Calculated properties

Formula & System & Theory & Remark & Segregation energy from its most stable form, which pushes one Co off its site into an interstice, in bulk CoSi2 (negative if bound) (most stable site) [eV] \\
\hline
interstitial F at the coincidence interface of Si-terminated CoSi2(111) with bcc Ta(110) & 1 solute per 1.22 nm², 5:8 surface unit cell match, twist angle 24.7°, Ta strain 0.5% and -1.5% & RPBE & not checked against measurements; an idealized interface, with no sites tried inside the Ta & -0.83 \\